Calculated properties

| Compound | Case | Theory | Remark | (-2/-3) charge transition level above the VBM of In₀.₅Ga₀.₅As [eV] |
|---|---|---|---|---|
| Ga vacancy near the interface of Al₂O₃ on In₀.₅Ga₀.₅As(001) with As surface termination | 5.4 Å into the In0.5Ga0.5As from interface 1, the upper As-terminated (001) face of In0.5Ga0.5As against Al2O3, at a site bonded to 4 As | HISS | one site in one model; a metastable level in HSE06; the same calculation in HSE06 missed its lab check | 0.74 |